First-principles data

compound & symmetry & case & method & remark & result \\
\hline
gas-phase dissociative electron attachment e⁻ + SnCl2(OiPr) → SnCl(OiPr) + Cl⁻ & - & - & CCSD(T)//ωB97X-D3(BJ) & not checked against measurements & thermochemical threshold energy at 0 K -1.79 eV \\
Nb2N & P-31m & Rh migration by the vacancy mechanism, on Nb's site, paired with a vacancy of Nb & DFT-r2SCAN & - & Bader charge of Rh (in the lowest state) -0.32 e; magnetic moment of Rh (in the lowest state) 0 μB; relaxation volume (in the lowest state) -6.3 Å³; shortest Rh-N distance (in the lowest state) 2.09 Å \\
Si2N2O (amorphous) & - & reaction Si-O + H2S → Si-SH + H-O of one molecule with one Si-O bond, at one 1.63 Å bond picked for a low transition state, with the attacked Si bonded to 3 O and 1 N, and the leaving O to 2 Si at an angle of 122° to the bond, with the molecule beside it, before it reacts & r2SCAN+rVV10 & a learned potential made the glass & distance from the attacked Si to the leaving O 1.63 Å; distance from the attacked Si to the molecule's S 3.26 Å; distance from the molecule's S to the transferred H 1.34 Å; distance from the leaving O to the transferred H 3.99 Å \\
carbon & Fd-3m & Al_C–Mg_C center, charge +1, spin 1, about C3v symmetry, nucleus: C with 4 C at 1.51 to 1.55 Å, 1.51 Å from the atom with the most spin, mean of 6 alike & DD-PBE0 on HSE06 geometries & - & isotropic ¹³C hyperfine coupling a -4.72 MHz; axial ¹³C hyperfine coupling b (A∥ = a + 2b) 1.50 MHz; net spin on the atom (in its Voronoi cell) 0.013 electrons \\
nickel monosilicide & Pnma & Be_Ni center, rich limits set by the pure elements or spontaneous vacancies, ignoring other compounds & PBEsol on r2SCAN geometries & not checked against measurements & solution energy (Ni-rich, Be from bulk Be) 1.95 eV; solution energy (Si-rich, Be from bulk Be) 0.77 eV \\
Ru & P63/mmc & adsorbed atomic P on the (0001) surface, unreconstructed, with the A step (close-packed, with a square microfacet), on the vicinal (01-19) surface with terraces 10.5 Å wide on average, between A and B steps in turn, one P per 8.1 Å of step, with P at the step, bonded to 2 Ru of the step's foot, 2 Ru of the step's edge and 1 Ru of the terrace & DFT-PBEsol & - & height above the unrelaxed step edge -0.35 Å; offset from the unrelaxed step edge towards the lower terrace 2.02 Å; shortest P-Ru distance 2.34 Å \\
transfer of one hydrogen atom from CH3OH* to the surface, leaving CH3O*, on Mo(321) initially covered with 2.4 Cp rings/nm² & - & 1.67 nm² cell & optB88-vdW//rev-vdW-DF2 & the same calculation in rev-vdW-DF2 missed its lab check on clean surfaces' barriers; the layer has a lower arrangement that the search missed; the clean surface's cell may differ in width & energy of the transition state less that on the clean surface, both relative to the gas 0.32 eV \\
cobalt monosilicide & P213 & B20 structure, in tension along [110], other stresses relaxed & DFT-r2SCAN & - & true tensile stress (at 13.2% tensile strain) 26.5 GPa; true tensile stress (at 15% tensile strain) 25.5 GPa \\
3C-gallium phosphide & - & Pt_Ga center, net spin 2 μB at charge +1 and 3 μB at charge 0 & DD-r2SCAN & the spin is unsure; from an extrapolated curve; such barriers missed their lab check, and real ones can be far lower & classical capture barrier from the configuration-coordinate curves (hole capture at charge 0) 0.13 eV \\
HfI4 adsorbed on bare monoclinic HfO2(-111) & - & coverage 0.76 per nm², intact & ωB97M-V//r2SCAN+rVV10 & not checked against measurements & adsorption energy (negative if bound) -4.31 eV \\
subsurface nitrogen occupying an interstitial position in Al-terminated Al3Ti(110) & - & the most weakly bound atom of an adsorbed layer of 10.0 N atoms/nm² (7 per cell), with the others left on the surface, most stable site up to 2.15 Å deep & BEEF-vdW on rescaled rev-vdW-DF2 geometries & the same calculation in rev-vdW-DF2 missed its lab check on pure metals; the layer reconstructs the surface, and other reconstructions may be lower; a whole plane shifted sideways, so it may depend on the slab's size; metastable, as a structure with a displaced host atom lies lower; reference state: metastable, as a structure with a displaced host atom lies over 1 eV lower & energy relative to N on the surface -0.83 eV \\
tantalum nitride & P-6m2 & Cl_i migration, at rest Cl takes a site of N and pushes that atom out, in the slowest direction, within the (001) plane & PBEsol + harmonic transition-state theory on rescaled r2SCAN geometries and vibrations & not checked against measurements; the small cell strains the interstitial, raising its energy; the small cell strains the saddle, raising its energy; a lower path may have been missed; most of the impurity would be trapped at vacancies, so a measured diffusivity would be lower; reaching this path from the most stable site may cost more & log10 of the diffusivity in m²/s (100 °C) -62.2; log10 of the diffusivity in m²/s (400 °C) -37.4; log10 of the diffusivity in m²/s (800 °C) -25.9; activation energy of diffusion (Arrhenius slope at 400 °C) 4.12 eV; log10 of the diffusion prefactor D0 in m²/s (400 °C) -6.6 \\